[DFT-r2SCAN] Au₃Cu [#221] (remark: doubtful): average DOS within approximately ±0.2 eV of the Fermi level = 0.250 states/eV per atom
[r2SCAN+SOC] NaLuSe₂ [#166], (112̄0) surface plane, 10.0 Å film: γ_surf = 0.83 J m-2
[DFT (LDA)] WIr [#123]: average DOS within approximately ±0.2 eV of the Fermi level = 0.444 states/eV per atom, mean carrier speed at the Fermi energy = 7.896 10⁵ m/s
[r2SCAN+D3(BJ)+SOC] Si₃C₂Ge [#115], neutral Ge vacancy (VGe), 48-atom cell, from the pure elements (remark: doubtful: it includes the strain energy of another functional's geometry): ΔEf = -1.17 eV